First-principles data

lanthanum and vanadium co-doped ZrO₂, monoclinic P21/c polymorph, 3.12% and 3.12% of cation sites respectively (zero stress, one Zr₃₀LaVO₆₄ special quasirandom structure (SQS)) was studied in r²SCAN+rVV10, where its volumetric mass density equals 5.773 g/cm^3 and its effective infrared-active mode frequency equals 330 cm-1. Within DFT (PBEsol), amorphous Ti72C18N10 (melt-quenched) (remark: a learned potential made the glass) is found to have a density d of 4.74 g/cm^3. solid Sr(C13H22N)2 (C13H22N has SMILES Cc1c(C)c(CCN(C)C)[c-](C)c1C) (molecular crystal, space group R-3c, 6 formula units per primitive cell, hypothetical packing copied from the Ba analogue) was studied in rev-vdW-DF2, where its mass per unit volume equals 1.256 g/cm^3, its lattice constant a equals 17.028 Å and its lattice constant c equals 44.750 Å. Within DFT (PBEsol), randomly distributed substitutional Al on Si sites in nickel disilicide (space group Fm3̄m) (defect-to-lattice-site ratio 2.9:100, corresponding to 4% of the silicon positions) is found to have a crystallographic density Dx of 4.86 g/cm^3 and a (V − V_perfect)/V_perfect at equal number of lattice sites (uncertainty ≥ 0.5 pp) of 0.1 %. P42/nmc-phase HfO₂ whose cation sites are 6.25% Na and whose O sites are 4.69% vacant, the vacancies compensating the dopant (zero stress, one Hf₃₀Na₂O₆₁ special quasirandom structure (SQS)) was studied in r²SCAN+rVV10 (remark: the tetragonal cell is distorted, and is tetragonal only on average), where its volumetric mass density equals 10.022 g/cm^3 and its effective infrared-active mode frequency equals 262 cm-1. solid Cu3(C4H2F3N2)3 (C4H2F3N2 has SMILES FC(F)(F)c1cc[n-]n1) (8 formula units per primitive cell of the P21/c molecular crystal) was studied in rev-vdW-DF2, where its mass per unit volume equals 2.310 g/cm^3 and its lattice parameter (unique axis) equals 17.860 Å. silicon-doped Hf₀.₇₅Zr₀.₂₅O₂ in the polar Pca2_1 phase, Si on 3.12% of cation sites (zero stress, one Hf₂₃Zr₈SiO₆₄ special quasirandom structure (SQS)) was studied in r²SCAN+rVV10, where its volumetric mass density equals 9.199 g/cm^3 and its effective infrared-active mode frequency equals 299 cm-1. Randomly distributed substitutional Pt on Rh sites in elemental rhodium (space group Fm3̄m) (N_defects/N_sites = 25.0/100) was studied in DFT (PBEsol), where its crystallographic density Dx equals 15.1 g/cm^3 and its (V − V_perfect)/V_perfect at equal number of lattice sites (uncertainty ≥ 0.5 pp) equals 3.0 %. monoclinic (P21/c) Hf0.25Zr0.75O2 with Si on 6.25% of the cation sites (stress-free, one quasi-random Zr23Hf7Si2O64 cell) was studied in r²SCAN+rVV10, where its volumetric mass density equals 6.582 g/cm^3 and its effective infrared-active mode frequency equals 356 cm-1. Atomic site-swapping disorder in PtAl intermetallic (space group P2₁3) (chemical long-range order 0.00 on a scale from 0 for random to 1 for ordered) was studied in DFT (PBEsol) (remark: the lattice partly rebuilt itself on relaxing; a cell changed shape, which a film might not allow; not fully relaxed), where its crystallographic density Dx equals 11.9 g/cm^3 and its (V − V_perfect)/V_perfect at equal number of lattice sites (uncertainty ≥ 0.5 pp) equals 7.3 %. solid Hf(C11H19O4)2(NMe2)2 (C11H19O4 has SMILES CC(C)(C)OC(=O)C=C([O-])OC(C)(C)C) (molecular crystal, space group P-1, 4 formula units per primitive cell, hypothetical packing copied from the Ti analogue) was studied in rev-vdW-DF2, where its mass per unit volume equals 1.404 g/cm^3. solid Co(C13H24N2)(CH2SiMe3)2 (C13H24N2 has SMILES Cc1c(C)[n+](C(C)(C)C)[c-]n1C(C)(C)C, CH2SiMe3 has SMILES C[Si](C)(C)[CH2-]) (molecular crystal, space group P21/c, 4 formula units per primitive cell) was studied in rev-vdW-DF2, where its mass per unit volume equals 1.175 g/cm^3 and its lattice parameter (unique axis) equals 9.509 Å.